DFT results

Cu4GaTe5(11-20) surface [R3m], 8.3 Å film; DFT-PBEsol; work function φ 4.94 eV
RbNiBr3 [P63/mmc], neutral Ni vacancy, 30-atom cell, from the pure elements; WC (remark: not the ground state; doubtful: it includes the strain energy of another functional's geometry); defect formation energy 1.22 eV
La3Ni4Si2(010) surface [C2/m], 6.0 Å film; r2SCAN+rVV10; DOS near EF (about ±0.2 eV) 0.907 states/eV per atom
CoNi2Sn4 [R-3m], Mn_Ni defect, 1 in 8; PBEsol+DMFT; largest screened d-shell local moment in the paramagnetic phase 2.724 μ_B; largest instantaneous d-electron local moment 3.051 μ_B
Rh4PtAl5 [P4/mmm], neutral Al vacancy (site 2 of 3), 40-atom cell, from the pure elements; rev-vdW-DF2 (remark: doubtful: it includes the strain energy of another functional's geometry); defect formation energy 1.67 eV
RuInO4(010) surface [P2/c], 11.4 Å film; DFT-HSE06 (remark: not the ground state); EA 4.89 eV
VSn2Se6 [R-3], 2D sheet, 2 layers; HSE06+D3(BJ) (remark: not the ground state; doubtful); calculated band gap 0.00 eV
RuInPb [Imma]; PET-OMAD-S (machine-learned potential) (remark: doubtful: the cell and its end members may not have kept one structure); alloy formation enthalpy from the P4/mmm parent compounds RuIn2 and RuPb2 19.70 meV/atom
Ta2W3C5 [Cm], Mo_W defect (site 2 of 2), 1 in 9; PET-OMat-S (machine-learned potential); substitutional energy -0.04 eV
InAl3P2As2 [P3m1], neutral As vacancy (next to 3 Al and 1 In), 72-atom cell; DFT-HSE06 (remark: doubtful); net spin magnetic moment per cell 1 μ_B
WCr2 [I4/mmm]; DFT-PBEsol; atomic volume 12.8 Å³/atom
Ag4SnSiS2Te4 [Cm]; WC (remark: doubtful: it includes the strain energy of another functional's geometry); enthalpy of formation -0.08 eV/atom
Ca2MnI6, Te substituting for I in a sheet, 1 in 24; DFT-PBEsol (remark: doubtful); EA 5.08 eV
LiAlSi2O6 [C222], neutral Al interstitial, 40-atom cell, from the pure elements; DFT (LDA) (remark: doubtful: it includes the strain energy of another functional's geometry); defect formation energy 3.16 eV
La4Ag2O(001) surface [I4/mmm], 15.1 Å film; MACE-MPA-0 (machine-learned potential); E_surf 0.53 J/m^2
CoTeBr [C2/m]; optPBE-vdW (remark: doubtful); electron effective mass m* 0.54 m₀
chalcopyrite CuGaSe2, Rh_Cu defect, 1 in 8; DFT-HSE06; calculated largest energy gap near the Fermi level 0.528 eV; calculated occupied-unoccupied gap 0.000 eV; net spin magnetic moment per cell 2 μ_B; largest single-site spin moment (m_max) 1.296 μ_B; vs observed: undoped CuGaSe2 (chalcopyrite, I-42d): band gap 1.71 eV
MnFe6Ge6(10-11) surface [P6/mmm], 11.3 Å film; DFT-r2SCAN (remark: doubtful); work function φ 4.50 eV
Mg2Ga5 [I4/mmm], Vac_Ga^{0} defect (8-fold site), 28-atom cell; DFT-r2SCAN; DOS near EF (about ±0.4 eV) 0.287 states/eV per atom
AlB2-type ScB2, vanadium substitutional on Sc, 1 in 8; DFT (LDA); DOS near EF (about ±0.4 eV) 0.272 states/eV per atom
ScZr8(10-10) surface [P6/mmm], 7.4 Å film; DFT (LDA) (remark: doubtful: it includes the strain energy of another functional's geometry); E_surf 2.17 J/m^2
SrMg5In2 [Immm]; DFT-HSE06; DOS near EF (about ±0.4 eV) 0.328 states/eV per atom
PbF3(001) surface [Fm-3m], 18.0 Å film; DFT-r2SCAN; EA 5.95 eV
Ba4AsSe2 [Cmcm]; DFT-r2SCAN; lattice constant a 4.645 Å; unit-cell parameter b 15.32 Å; cell length c 15.45 Å; volumetric mass density 4.726 g cm⁻³; mean nearest-neighbour (NN) spacing 3.231 Å; shortest interatomic distance 3.206 Å
TaWMo2 [P4/mmm], (110) surface, 6.7 Å film; r2SCAN+SOC (remark: doubtful: it includes the strain energy of another functional's geometry); E_surf 3.27 J/m^2
PtGeSe [Pca21]; DFT-r2SCAN; enthalpy of formation -0.62 eV/atom
TiRhPdCu [Pmmm]; DFT-PBEsol; DOS near EF (about ±0.4 eV) 0.399 states/eV per atom
Ag2TlAlS4 [I-4], In_Al defect, 1 in 4; TPSS (remark: doubtful: it includes the strain energy of another functional's geometry); substitutional energy 1.49 eV
RbNa2SbO4(100) surface [I-42m], 8.9 Å film; r2SCAN+D3(BJ)-ATM; EA 3.45 eV
MnFe6Ga [P-6m2], Al_Fe defect (site 2 of 2), 1 in 18; DFT-PBEsol (remark: doubtful); substitutional energy -0.26 eV
ZrCoSi3 [Cmmm]; DFT-r2SCAN; atomic volume 14.8 Å³/atom
Au7Bi [Fm-3m], Sb_Bi defect, 1 in 4; DFT-r2SCAN; substitutional energy -0.19 eV